PBEsol gives InGaS3 [R3c] (+3% biaxial strain in the (0001) plane) an E_strained − E_unstrained of 18.27 meV/atom and a mean in-plane stress (negative in compression) of 4.708 GPa.
PET-MAD-S 1.6 (machine-learned potential) gives NaBiS2 [R-3m] (-1.6% biaxial strain in the (0001) plane) an E_strained − E_unstrained of 3.752 meV/atom and a mean in-plane stress (negative in compression) of -1.589 GPa.
SevenNet-l3i5 (machine-learned potential) gives Pb6SeTe5 [P-3m1] (+2% axial strain along [11-20] at fixed cross-section) an E_strained − E_unstrained of 2.777 meV/atom and a uniaxial stress σ (positive in tension) of 1.262 GPa.
SevenNet-l3i5 (machine-learned potential) gives VTi2WSi4 [Pmm2] ((001) biaxial strain, ε = -1.5%) (remark: doubtful: it relaxed to a cell whose proportions differ from the given one's by over 8%) an E_strained − E_unstrained of 5.835 meV/atom and a mean in-plane stress (negative in compression) of -4.315 GPa.